Calculations on amorphous In88Si6Sn6 oxide with r2SCAN+rVV10 (remark: a learned potential made the glass; this method failed its lab check; its conductivities tend to be low) yield an Allen–Feldman thermal conductivity κAF at T = 100 K of 0.435 W m⁻¹ K⁻¹, an Allen–Feldman thermal conductivity κAF at T = 150 K of 0.567 W m⁻¹ K⁻¹, an Allen–Feldman thermal conductivity κAF at T = 200 K of 0.657 W m⁻¹ K⁻¹, an Allen–Feldman thermal conductivity κAF at T = 250 K of 0.718 W m⁻¹ K⁻¹, an Allen–Feldman thermal conductivity κAF at T = 400 K of 0.809 W m⁻¹ K⁻¹ and an Allen–Feldman thermal conductivity κAF at T = 500 K of 0.836 W m⁻¹ K⁻¹.